Calculated properties

With DFT (r2SCAN), we obtain for Rb2CuV2O4(PO4)2 [P21/c] a mean phonon frequency (Rb) of 72 cm-1, a mean phonon frequency (Cu) of 210 cm-1, a mean phonon frequency (V) of 376 cm-1, a mean phonon frequency (P) of 636 cm-1 and a mean phonon frequency (O) of 485 cm-1.
Calculations on As2 Ba1 Ga2 O7 [R32] with DFT (r2SCAN) yield a mean phonon frequency (Ba) of 85 cm-1, a mean phonon frequency (Ga) of 255 cm-1, a mean phonon frequency (As) of 234 cm-1 and a mean phonon frequency (O) of 434 cm-1.
Calculations on indium iodate (In(IO3)3) [R-3] with r2SCAN+rVV10 yield a mean phonon frequency (In) of 164 cm-1, a mean phonon frequency (I) of 195 cm-1 and a mean phonon frequency (O) of 421 cm-1.
Calculations on Co2 Fe1 S4 [Fd-3m] with DFT (r2SCAN) yield a mean phonon frequency (Co) of 246 cm-1, a mean phonon frequency (Fe) of 191 cm-1 and a mean phonon frequency (S) of 291 cm-1.
Calculations on 2H-copper aluminum oxide [P6_3/mmc] with DFT (r2SCAN) yield a mean phonon frequency (Cu) of 174 cm-1, a mean phonon frequency (Al) of 432 cm-1 and a mean phonon frequency (O) of 537 cm-1.
With DFT (r2SCAN), we obtain for Ho1 K3 O7 Si2 [P6_3/mcm] a mean phonon frequency (K) of 130 cm-1, a mean phonon frequency (Ho) of 147 cm-1, a mean phonon frequency (Si) of 596 cm-1 and a mean phonon frequency (O) of 455 cm-1.
With DFT (r2SCAN), we obtain for BaAg2SnF8 [P2/m] a mean phonon frequency (Ag) of 79 cm-1, a mean phonon frequency (Ba) of 97 cm-1, a mean phonon frequency (Sn) of 211 cm-1 and a mean phonon frequency (F) of 268 cm-1.
Calculations on Cl4 La3 O4 Sb1 [Pmm2] with DFT (r2SCAN) yield a mean phonon frequency (La) of 132 cm-1, a mean phonon frequency (Sb) of 147 cm-1, a mean phonon frequency (O) of 376 cm-1 and a mean phonon frequency (Cl) of 160 cm-1.
Calculations on Ni3TeO8 [P2] with r2SCAN+U yield a mean phonon frequency of 393 cm-1, a Debye temperature of the mean phonon frequency of 754 K, a widest phonon gap of 10 cm-1, a zero point energy of 73.0 meV/atom and an isochoric specific heat at 298 K of 0.509 J/(g K).
Calculations on Li2ZnSiO4 [Pmn21] with DFT (r2SCAN) yield a mean phonon frequency (Li) of 442 cm-1, a mean phonon frequency (Zn) of 187 cm-1, a mean phonon frequency (Si) of 583 cm-1 and a mean phonon frequency (O) of 499 cm-1.
With r2SCAN+rVV10, we obtain for Cs1 P7 [Pbcm] a mean phonon frequency (Cs) of 54 cm-1 and a mean phonon frequency (P) of 283 cm-1.
Calculations on Ba1 Ga1 Ge1 H1 [P3m1] with DFT (r2SCAN) yield a mean phonon frequency (Ba) of 89 cm-1, a mean phonon frequency (Ga) of 154 cm-1, a mean phonon frequency (Ge) of 147 cm-1 and a mean phonon frequency (H) of 996 cm-1.
With DFT (r2SCAN), we obtain for beta-potassium silanide a mean phonon frequency (K) of 101 cm-1, a mean phonon frequency (Si) of 209 cm-1 and a mean phonon frequency (H) of 1081 cm-1.
With DFT (r2SCAN), we obtain for half-Heusler MgCuBi [F-43m] a mean phonon frequency (Mg) of 186 cm-1, a mean phonon frequency (Cu) of 133 cm-1 and a mean phonon frequency (Bi) of 85 cm-1.
With DFT (r2SCAN), we obtain for ordered PbZr0.5Ti0.5O3 [P4mm] a mean phonon frequency (Pb) of 69 cm-1, a mean phonon frequency (Zr) of 224 cm-1, a mean phonon frequency (Ti) of 328 cm-1 and a mean phonon frequency (O) of 372 cm-1.
Calculations on O1 P1 Sb1 Sr4 [I4mm] with r2SCAN+rVV10 yield a mean phonon frequency (Sr) of 113 cm-1, a mean phonon frequency (Sb) of 96 cm-1, a mean phonon frequency (P) of 179 cm-1 and a mean phonon frequency (O) of 338 cm-1.
With r2SCAN+rVV10, we obtain for Cd1 In4 Sb4 Se1 [R3m] a mean phonon frequency (Cd) of 86 cm-1, a mean phonon frequency (In) of 117 cm-1, a mean phonon frequency (Sb) of 123 cm-1 and a mean phonon frequency (Se) of 130 cm-1.
With r2SCAN+rVV10, we obtain for AuPS2 [Pm] a mean phonon frequency (Au) of 79 cm-1, a mean phonon frequency (P) of 373 cm-1 and a mean phonon frequency (S) of 256 cm-1.
With r2SCAN+rVV10, we obtain for Ge1 P1 S1 [Pnna] a mean phonon frequency (Ge) of 200 cm-1, a mean phonon frequency (P) of 291 cm-1 and a mean phonon frequency (S) of 250 cm-1.
Calculations on chalcopyrite In0.5Ga0.5Sb with r2SCAN+rVV10 yield a mean phonon frequency (In) of 116 cm-1, a mean phonon frequency (Ga) of 160 cm-1 and a mean phonon frequency (Sb) of 126 cm-1.
Calculations on Cd4Te3Se [Pmm2] with r2SCAN+rVV10 yield a mean phonon frequency (Cd) of 96 cm-1, a mean phonon frequency (Te) of 108 cm-1 and a mean phonon frequency (Se) of 142 cm-1.
With r2SCAN+rVV10, we obtain for ordered HgTe0.25S0.75 [Pmn2_1] a mean phonon frequency of 129 cm-1, a Debye temperature of the mean phonon frequency of 248 K, a widest phonon gap of 61 cm-1, a zero point energy of 24.0 meV/atom and an isochoric specific heat at 298 K of 0.185 J/(g K).
Calculations on ZrCu5 [F-43m] with DFT (r2SCAN) yield a mean phonon frequency (Zr) of 142 cm-1 and a mean phonon frequency (Cu) of 169 cm-1.
With r2SCAN+rVV10, we obtain for cesium tetrachloroaurate (CsAuCl4) [C2/c] a mean phonon frequency (Cs) of 54 cm-1, a mean phonon frequency (Au) of 115 cm-1 and a mean phonon frequency (Cl) of 177 cm-1.